Computed values

crystal, space group, system, theory, theoretical energy band gap [eV]
(10-10)-oriented intermetallic Y2Fe3Al surface, P63/mmc, 4.5 Å thick layer, r2SCAN meta-GGA, 0.00
(11-20)-oriented intermetallic NbAuAl surface, P-6m2, 10.9 Å thick layer, HSE12s, 0.00